Computed values

Formula	Symmetry	Functional	Remark	Energy of mixing from TaNbWMo and TaVWMo in the Cmmm structure [meV/atom]
Mo2W2VNbTa2	Cmcm	TM	doubtful: it includes the strain energy of another functional's geometry	11.73